First-principles data

amorphous oxide of In and Zn in the atomic ratio 2:1, In atom (bonded to 6 O at 2.08 to 2.32 Å), quenched sample no. 5, free of defects by LAK on r²SCAN geometries (remark: such values missed their lab check, which had only other elements; a learned potential made the glass) -> ¹¹⁵In NQCC (C_Q) -198 MHz
amorphous In-Ga oxide (In:Ga = 2:1), In atom (bonded to 6 O; 3.85 Å from the defect) at an O vacancy with one H 2.6 Å away (charge -1; as H on metal; the missing O was bonded to 3 In and 1 Ga; the metals nearest to the vacant site are In at 1.7 Å, Ga at 2.2 Å, In at 2.2 Å, Ga at 2.5 Å and Ga at 3.5 Å) by LAK on r²SCAN geometries (remark: such values missed their lab check, which had only other elements; a learned potential made the glass; metals trap two of the electrons, and in HSE06 such forms are almost never as stable as charge +1) -> ¹¹⁵In NQCC (C_Q) 117 MHz